YZr$_{3}$ (space group No. 59) | r²SCAN | least unscreened plasma energy over polarisations: 2.64 eV | lowest plasmon: 9.28 eV | plasmonic quality −ε1/ε2 at 633 nm: 0.08 | sunlight absorbed by an opaque piece: 39 % | daylight through a 10 nm film: 18 % | width of hyperbolic range: 0.00 eV